Task: estimate the PBE0-D3(BJ) result for the gas-phase reaction Al(iPr-amd)I2 → Al(CH3)I2 + CH3CH(CH3)NCNCH(CH3)CH3 (iPr-amd: N,N'-diisopropylacetamidinate) (remark: a bond opens before this saddle, over an unknown barrier).
Answer: magnitude of the transition state's imaginary frequency 432 cm-1, C-C distance in the transition state (breaking bond) 2.06 Å, Al-N distance in the transition state (breaking bond) 1.833 Å and Al-C distance in the transition state (forming bond) 2.082 Å

Task: estimate the r²SCAN-D4//ωB97X-D3(BJ) result for gaseous AlF3(NCMe) (name: (acetonitrile)trifluoroaluminium) (remark: not checked against measurements).
Answer: vertical ionization energy 11.88 eV, adiabatic ionization energy 11.57 eV, adiabatic electron affinity 1.10 eV and anion vertical detachment energy 2.69 eV

Task: estimate the HSE06 ΔSCF on r²SCAN geometries result for the nearest metal to an H on metal at interstitial H (charge -1) in gallium zinc oxide (amorphous, 1 Ga per 5 Zn) (remark: not checked against measurements; a learned potential made the glass; some sites include a lasting rearrangement of the glass; most sites probably have a lower form).
Answer: scatter (1σ) of the core-level Zn 2p binding-energy shift (over 7 sites where that is Zn) 0.22 eV

Q: What does RPBE on r²SCAN geometries give for vacancy-assisted Zn migration in TiAlN2 (I4_1/amd, no. 141) (ordered compound, not a random alloy, X_N–V_N pair (X = migrating atom)) (remark: not checked against measurements; activation energies built on it missed their lab check)?
A: The migration barrier (in all three dimensions) is 3.13 eV and the top of the highest hop in which the guest moves (above the lowest guest-vacancy pair) is 0.75 eV.

Task: estimate the RPBE//rev-vdW-DF2 result for the reaction CpH* → (Cp)* + H* on Rh(111) precovered with 7.9 CO per nm² (A = 1.01 nm²) (remark: the reactant is unbound in this method, so this means little).
Answer: activation barrier from the adsorbed reactant 0.33 eV

Task: estimate the scalar-relativistic r²SCAN result for an isolated neutral Ca–Pd atom pair (lowest state found, V(r)/(Z_1Z_2e²/4πε_0r)) (remark: not checked against measurements).
Answer: screening function (1.2 Å apart) 0.00399, screening function (1.3 Å apart) 0.00262, screening function (1.4 Å apart) 0.00165, screening function (1.5 Å apart) 0.000958, screening function (1.6 Å apart) 0.000477 and screening function (1.8 Å apart) -8.38e-05

Q: What does ωB97M-V without VV10//ωB97X-D3(BJ) give for gaseous VO2Cl (name: chlorodioxovanadium)?
A: The dipole moment is 2.17 D.

Task: estimate the rev-vdW-DF2//r²SCAN+rVV10 result for MoO2Cl2 adsorbed on a full inhibitor layer of benzotriazole (bound by benzotriazole → C6H4N3* + ½ H2; 5.0 per nm²) on bare TiN(100) (1.78 nm² cell) (remark: not checked against measurements; its electronic state is in doubt).
Answer: molecular adsorption energy (negative if bound) -0.41 eV

Task: estimate the ωB97M-V/SMD//B3LYP-D4 with no outer waters result for aqueous [Ta(C4H4O5)(OH)3(H2O)] (distorted octahedral, singlet, ligand bound by 1 alcohol O and 1 carboxyl O, protonated at carboxyl O; ligand, in any protonation state: L-malate).
Answer: Wiberg bond order from Ta to the ligand's alcohol O 0.83, Wiberg bond order from Ta to the ligand's carboxyl O 0.48, lowest Wiberg bond order from Ta to hydroxide 0.90, highest Wiberg bond order from Ta to hydroxide 0.97 and Wiberg bond order from Ta to water 0.28

Task: estimate the HSE06 on r²SCAN geometries result for a Ga atom (bonded to 5 O; 3.73 Å from the defect) at an O vacancy holding one H (charge +1; as H on metal; the missing O was bonded to 2 In, 1 Ga and 1 Zn; nearest metals In at 2.1 Å, In at 2.2 Å, Ga at 2.2 Å, Zn at 2.6 Å and Zn at 3.6 Å) in amorphous In-Ga-Zn oxide (In:Ga:Zn = 1:3:2) (remark: such values missed their lab check; a learned potential made the glass).
Answer: quadrupole coupling C_Q of ⁷¹Ga 17.4 MHz

Q: What does r²SCAN+rVV10 give for N atom adsorbed on bare Cu2O(111) (coverage of 0.81 nm⁻²) (remark: distant slab atoms move, so it may depend on the cell's size; the surface is metastable, as it has a lower form)?
A: The deformation energy of the surface is 0.99 eV, the interaction energy of the deformed adsorbate and surface is -3.61 eV, the nonlocal dispersion term of the adsorption energy is -0.10 eV, the zero-point energy change on adsorption is 0.10 eV and the highest harmonic wavenumber of the adsorbate is 654 cm-1.

Task: estimate the hybrid DFT (HSE06) result for interstitial F in amorphous In-Ga oxide (In:Ga = 3:1) (at a site where it rests at charge -1 as a fluoride ion, with F bonded to In at 2.25 Å, In at 2.36 Å, In at 2.37 Å, Fermi level at the conduction band minimum, against ½F2) (remark: a learned potential made the glass; not checked against measurements; one site in one model).
Answer: formation energy (charge -1) -2.72 eV

Q: What does LAK on r²SCAN geometries give for an O atom (bonded to 1 In, 1 Ga and 1 Zn at 1.83 to 2.16 Å) in amorphous In-Ga-Zn-O (In:Ga:Zn = 1:2:1) (quenched structure 2, no defects) (remark: such values missed their lab check; a learned potential made the glass)?
A: The quadrupole coupling C_Q of ¹⁷O is 4.21 MHz.

Task: estimate the DFT (r2SCAN) result for an O atom (bonded to 2 Ga and 1 Zn; 3.24 Å from the defect) at an O vacancy holding one H (charge +1; as H on metal; the missing O was bonded to 1 In, 1 Ga and 2 Zn; nearest metals Ga at 1.9 Å, In at 2.3 Å, Zn at 2.6 Å, Zn at 3.1 Å and In at 3.6 Å) in amorphous InGaZnO4 (a-InGaZnO4) (remark: such values missed their lab check; a learned potential made the glass; includes a lasting rearrangement of the glass).
Answer: quadrupole coupling C_Q of ¹⁷O 5.77 MHz and field-gradient asymmetry η 0.18

Task: estimate the scalar-relativistic r²SCAN result for an isolated neutral O–Au atom pair (head-on impact, CM-frame energies, lowest electronic state obtained) (remark: not checked against measurements).
Answer: distance of closest approach (at 1000 eV) 0.4939 Å and distance of closest approach (at 3000 eV) 0.3337 Å

Q: What does optB88-vdW//rev-vdW-DF2 give for the reaction Mo(Cp)* → Mo(cyclo[CCHCHCHCH])* + H* on Mo(111) (remark: the same calculation in rev-vdW-DF2 missed its lab check)?
A: The activation barrier from the adsorbed reactant is 1.26 eV.

Q: What does DFT (LDA) give for Hf0.5Zr0.5O2 + 6.25 at.% Ge (cation basis), orthorhombic Pbca, antipolar (in-plane cell vectors of the polar phase's (111) plane scaled by -3% biaxial strain, own orientation of lowest energy, one special quasi-random Hf15Zr15Ge2O64 cell) (remark: not checked against measurements)?
A: The shortest edge of the pseudocubic cell is 4.911 Å, the middle edge of the pseudocubic cell is 4.954 Å and the longest edge of the pseudocubic cell is 5.130 Å.

Q: What does DFT (r2SCAN) give for AlN (P63mc) (wurtzite structure, under a constant hydrostatic pressure of 8 GPa, in tension along [0001], other stresses relaxed, stress and strain counted from the hydrostatic state)?
A: The stiffness of the softest long-wavelength acoustic wave (at 17.5% tensile strain) is 35.0 GPa.

Q: What does PW6B95-D3(BJ)//ωB97X-D3(BJ) give for the gas-phase reaction Hf(N(CH3)2)3Cp + Si(OH)(NH2)3 → Hf(OSi(NH2)3)(N(CH3)2)3 + CpH (second reactant: a molecular model of a silanol on nitride; surface modeled: silicon nitride) (remark: not checked against measurements; the new group bends back onto the metal, which a surface may not allow)?
A: The reaction enthalpy at 298 K is -7.3 kJ/mol.

Task: estimate the rev-vdW-DF2 on r²SCAN+rVV10 geometries result for individual Al atom on free-standing graphene with a pore-6 defect (six atoms of one ring removed), its 6 edge atoms each decorated with a single H (remark: the same calculation in r2SCAN+rVV10 missed its lab check).
Answer: binding energy (at its deepest site, against the free atom, positive if bound) 1.31 eV, energy relative to the free atom (at the transition state for passing through) 0.39 eV, energy relative to an adatom on the pristine sheet (at its deepest site) -0.16 eV and energy relative to an adatom on the pristine sheet (at the transition state for passing through) 1.53 eV

Q: What does r²SCAN+rVV10 give for monoclinic (P21/c) ZrO2 with Si on 12.5% of the cation sites (stress-free, one quasi-random Zr28Si4O64 cell) (remark: the monoclinic phase is strongly distorted; a more distorted form of the stress-free monoclinic phase is lower)?
A: The mean Born effective charge of Si is 4.03 e, the mean Born effective charge of Zr is 5.28 e and the mean Born effective charge of O is -2.56 e.

Q: What does LC-ωPBE-D3(BJ)/SMD//B3LYP-D4 with no outer waters give for the aqueous conversion of [MoO2F(OH)(H2O)2] (distorted octahedral, singlet) to [MoO2F(OH)(H2O)] (trigonal bipyramidal, singlet) (balanced by liquid water) (remark: not checked against measurements)?
A: The standard Gibbs energy change at 25 °C is 5.1 kJ/mol.

Task: estimate the LAK + Boltzmann transport with a constant mean free path result for α-V3S (crystal structure from r2SCAN) (remark: the same calculation in r2SCAN missed its lab check).
Answer: apparent carrier density from the size of the mean Hall coefficient at 295 K 6.73 ×10²² cm⁻³ and Hall mobility at 295 K per nm of mean free path 0.440 cm²/(V s)

Q: What does harmonic transition-state theory on RPBE//rev-vdW-DF2 give for the elementary step CH3NH* + * → CH3N* + H* on RuAl(100) with Al termination?
A: The log10 of the forward rate constant in s⁻¹ (200 °C) is 0.3, the log10 of the forward rate constant in s⁻¹ (300 °C) is 2.7, the log10 of the forward rate constant in s⁻¹ (400 °C) is 4.4 and the log10 of the backward rate constant in s⁻¹ (300 °C, per site at unit coverages) is 7.8.